DFT results

DFT-HSE06 gives ordered CdS0.5Te0.5 (No. 115) a computed minimum direct band gap of 1.429 eV.